transition-state theory on optB88-vdW//r2SCAN+rVV10 gives the reaction OH* + H2 → H* + H2O on disordered RuO2 on Ru(0001) with an OH density of 3.8 nm⁻² (ruthenium native-oxide model) (1.57 nm² supercell, gas pressure 10 Pa) (remark: not checked against measurements; its electronic state is in doubt; one patch of a glass that a learned potential made) an Arrhenius-form activation energy for release of the gaseous product from the surface at 250 °C of 1.06 eV and a log10 k_des (k_des in s⁻¹) for the gaseous product at 250 °C of 6.7.